We ran harmonic transition-state theory on rev-vdW-DF2 on H2O2* → 2 OH* on O-precovered Mo(110) (10.7 O/nm²) (periodic surface cell of 1.12 square nanometres) (remark: this method missed its lab check on clean surfaces' barriers; the layer has a lower arrangement that the search missed; no saddle, as the path falls straight to the products) and found that its log10 of the backward rate constant in s⁻¹ (300 °C, per site at unit coverages) is -30.8. When Mo(NH3)I2* dissociation to Mo(NH2)I2* and H* on the Mo/N termination of β-Mo2N(001) is calculated with harmonic transition-state theory on RPBE//rev-vdW-DF2 (remark: the program warned about an electronic state; the barrier may be too low, as DFT didn't follow the whole path), the log10 of the backward rate constant in s⁻¹ (300 °C, per site at unit coverages) is -0.3. We ran harmonic transition-state theory on optB88-vdW//rev-vdW-DF2 on the reaction HCOOH* → HCO* + OH* on Ru(0001) precovered with 2.9 tmm per nm² (1.02 nm² cell, tmm: trimethylenemethane) (remark: the same calculation in rev-vdW-DF2 missed its lab check on clean surfaces' barriers; an adsorbed state may be short-lived) and found that its log10 of the backward rate constant in s⁻¹ (300 °C, per site at unit coverages) is 8.6. We ran harmonic transition-state theory on r2SCAN+rVV10//rev-vdW-DF2 on the surface reaction Si3H8* → SiH3SiHSiH3* + H* on silicon-terminated Mo3Si(110) precovered with 3.0 CO/nm² (periodic surface cell of 1.35 square nanometres) (remark: the same calculation in rev-vdW-DF2 missed its lab check on clean surfaces' barriers; an adsorbate has partly split) and found that its log10 of the backward rate constant in s⁻¹ (300 °C, per site at unit coverages) is 6.7. When the reaction Ir(EtCp)(chd)* → Ir(EtCp)* + chd* on Ir(100) (chd: 1,3-cyclohexadiene) is calculated with harmonic transition-state theory on rev-vdW-DF2 (remark: this method missed its lab check on barriers; a much lower path may exist; DFT didn't follow the whole path), the log10 of the backward rate constant in s⁻¹ (300 °C, per site at unit coverages) is -45.7 and the log10 of the reaction probability per collision from the gas (300 °C) is -12.9. We ran harmonic transition-state theory on rev-vdW-DF2 on the dissociation of adsorbed CH3C into adsorbed CH3 and adsorbed carbon on the Si-terminated HfSi(210) surface (axis setting b < c < a) (remark: this method missed its lab check on barriers; the surface itself rearranges) and found that its log10 of the backward rate constant in s⁻¹ (300 °C, per site at unit coverages) is 4.2. We ran harmonic transition-state theory on RPBE//rev-vdW-DF2 on the reaction Al(iPr-amd)(C2H5)2* → Al(iPr-amd)(C2H5)* + C2H5* on Al-terminated NiAl(100) (iPr-amd: N,N'-diisopropylacetamidinate) and found that its log10 of the backward rate constant in s⁻¹ (300 °C, per site at unit coverages) is -1.9 and its log10 of the reaction probability per collision from the gas (300 °C) is -16.9. We ran harmonic transition-state theory on r2SCAN+rVV10//rev-vdW-DF2 on the reaction Si2H6* → SiH3SiH2* + H* on Ni-terminated δ-Ni2Si(100) (axes b < a < c) precovered with 5.7 CO per nm² (periodic surface cell of 1.05 square nanometres) (remark: the same calculation in rev-vdW-DF2 missed its lab check on clean surfaces' barriers; the layer rearranges into a higher form than its reference, and a lower one may exist) and found that its log10 of the backward rate constant in s⁻¹ (300 °C, per site at unit coverages) is 9.0. We ran harmonic transition-state theory on rev-vdW-DF2 on the reaction TiCp2* + H* → Ti(Cp)* + CpH* on Si-terminated C49-TiSi2(021) (axes a < c < b) (remark: this method missed its lab check on barriers; the saddle is only one stage's, and another may be higher; DFT didn't follow the whole path) and found that its log10 of the backward rate constant in s⁻¹ (300 °C, per site at unit coverages) is -1.0. We ran harmonic transition-state theory on RPBE//rev-vdW-DF2 on the reaction Rh(CH2CHCHCH2)(Cp)* + H* → Rh(CH2CHCHCH2)* + CpH* on Rh(100) (remark: the saddle is only one stage's, and another may be higher; DFT didn't follow the whole path) and found that its log10 of the backward rate constant in s⁻¹ (300 °C, per site at unit coverages) is 3.2. We ran harmonic transition-state theory on RPBE//rev-vdW-DF2 on the surface reaction PtF6(ads) + Si(CH3)3(ads) → PtF5(ads) + SiF(CH3)3(ads) on Pt(111) (remark: the saddle is only one stage's, and another may be higher; DFT didn't follow the whole path) and found that its log10 of the backward rate constant in s⁻¹ (300 °C, per site at unit coverages) is -8.1. When the reaction CoH(PF3)4* → Co(PF3)4* + H* on Co/Si-terminated CoSi(100) precovered with 5.1 P per nm² (1.56 nm² cell) is calculated with harmonic transition-state theory on r2SCAN+rVV10//rev-vdW-DF2 (remark: the same calculation in rev-vdW-DF2 missed its lab check on clean surfaces' barriers; the surface itself rearranges; the slab's lower magnetic state isn't used), the log10 of the backward rate constant in s⁻¹ (300 °C, per site at unit coverages) is 8.6. We ran harmonic transition-state theory on r2SCAN+rVV10//rev-vdW-DF2 on W(CO)4(ads) → W(CO)3(ads) + CO(ads) on W(110) (remark: the same calculation in rev-vdW-DF2 missed its lab check on barriers) and found that its log10 of the backward rate constant in s⁻¹ (300 °C, per site at unit coverages) is 1.9. We ran harmonic transition-state theory on RPBE//rev-vdW-DF2 on the reaction CO2* → CO* + O* on Ni/Si-terminated NiSi(111) precovered with 8.6 CO per nm² (1.16 nm² cell) (remark: the layer rearranges into a higher form than its reference, and a lower one may exist; the surface itself rearranges) and found that its log10 of the backward rate constant in s⁻¹ (300 °C, per site at unit coverages) is 6.0. We ran harmonic transition-state theory on rev-vdW-DF2 on the reaction W(CH3)* → W* + CH3* on Si-terminated tetragonal WSi2(112) precovered with 4.8 CH per nm² (periodic surface cell of 1.24 square nanometres) (remark: this method missed its lab check on clean surfaces' barriers; the layer rearranges into a higher form than its reference, and a lower one may exist; the surface itself rearranges; only an estimate, as no saddle converged) and found that its log10 of the backward rate constant in s⁻¹ (300 °C, per site at unit coverages) is -1.3. We ran harmonic transition-state theory on RPBE//rev-vdW-DF2 on the elementary step cyclo[CH2CH2CH2CH2CH2]* → cyclo[CH2CH2CH2CH2CH]* + H* on ScSi(010) (Sc/Si termination, lattice parameters c < a < b) and found that its log10 of the backward rate constant in s⁻¹ (300 °C, per site at unit coverages) is 3.6 and its log10 of the reaction probability per collision from the gas (300 °C) is -15.3. When the surface reaction Al(C2H5)2* + ZrBr4* → Al(C2H5)2Br* + ZrBr3* on an Al-terminated (110) slab of D0_23 ZrAl3 is calculated with harmonic transition-state theory on RPBE//rev-vdW-DF2 (remark: a reactant or product has no intact minimum), the log10 of the backward rate constant in s⁻¹ (300 °C, per site at unit coverages) is 10.9. When the reaction SiHCl3* → SiHCl2* + Cl* on Si-terminated PtSi(011) (axes b < a < c) precovered with 5.1 F per nm² (1.58 nm² cell) is calculated with harmonic transition-state theory on optB88-vdW//rev-vdW-DF2 (remark: the same calculation in rev-vdW-DF2 missed its lab check on clean surfaces' barriers; the surface itself rearranges; the layer rearranges into a higher form than its reference, and a lower one may exist), the log10 of the backward rate constant in s⁻¹ (300 °C, per site at unit coverages) is -1.8. We ran harmonic transition-state theory on RPBE//rev-vdW-DF2 on the reaction SiH4* → SiH3* + H* on Si-terminated CoSi2(111) precovered with 1.3 iPr-amd per nm² (1.49 nm² cell, iPr-amd: N,N'-diisopropylacetamidinate) and found that its log10 of the backward rate constant in s⁻¹ (300 °C, per site at unit coverages) is -1.9 and its log10 of the reaction probability per collision from the gas (300 °C, if the layer doesn't block it) is -15.2. We ran harmonic transition-state theory on RPBE//rev-vdW-DF2 on CH3CH(CH2)CH3 ligand loss from adsorbed Al(CH3CH(CH2)CH3)3, Al(CH3CH(CH2)CH3)3* → Al(CH3CH(CH2)CH3)2* + CH3CH(CH2)CH3*, on the Al-terminated Ni2Al3(10-11) surface and found that its log10 of the backward rate constant in s⁻¹ (300 °C, per site at unit coverages) is 2.8 and its log10 of the reaction probability per collision from the gas (300 °C) is -9.0. We ran harmonic transition-state theory on optB88-vdW//rev-vdW-DF2 on Cl loss from SiH2Cl2* to give SiH2Cl* and Cl* on the Si-terminated (10-12) facet of NbSi2 already carrying 13.7 Si adatoms per nm² (periodic surface cell of 1.53 square nanometres) (remark: the same calculation in rev-vdW-DF2 missed its lab check on clean surfaces' barriers; the surface itself rearranges; the layer has a lower arrangement that the search missed) and found that its log10 of the backward rate constant in s⁻¹ (300 °C, per site at unit coverages) is -3.0. We ran harmonic transition-state theory on optB88-vdW//rev-vdW-DF2 on the reaction SiI* + H* → HI* + Si* on Si-terminated NiSi2(111) precovered with 15.6 Si per nm² (periodic surface cell of 1.15 square nanometres) (remark: the same calculation in rev-vdW-DF2 missed its lab check on clean surfaces' barriers; an adsorbed state may be short-lived; the surface itself rearranges; no saddle, and the path may rise further) and found that its log10 of the backward rate constant in s⁻¹ (300 °C, per site at unit coverages) is 6.6. We ran harmonic transition-state theory on r2SCAN+rVV10//rev-vdW-DF2 on the reaction Al(CH3CH(CH2)CH3)3Cl* + RuCl(CO)3* → Al(CH3CH(CH2)CH3)2Cl* + Ru(CH3CH(CH2)CH3)Cl(CO)3* on Al/Ru-terminated RuAl(110) (remark: the same calculation in rev-vdW-DF2 missed its lab check on barriers; a ligand is bound by another atom than usual; a much lower path may exist; the slab's lower magnetic state isn't used) and found that its log10 of the backward rate constant in s⁻¹ (300 °C, per site at unit coverages) is -15.7. When the reaction Ru(dmbd)* → Ru(CH3C(CH)C(CH2)CH3)* + H* on Ru/Si-terminated CsCl-type RuSi(110) precovered with 14.4 Si per nm² (0.97 nm² cell, dmbd: 2,3-dimethylbutadiene) is calculated with harmonic transition-state theory on optB88-vdW//rev-vdW-DF2 (remark: the same calculation in rev-vdW-DF2 missed its lab check on clean surfaces' barriers; the surface itself rearranges; an adsorbed state may be short-lived; the barrier may be too high, as the path starts above the reactants' lowest state; the layer rearranges into a higher form than its reference, and a lower one may exist; the barrier may be too low, as DFT didn't follow the whole path), the log10 of the backward rate constant in s⁻¹ (300 °C, per site at unit coverages) is -1.1.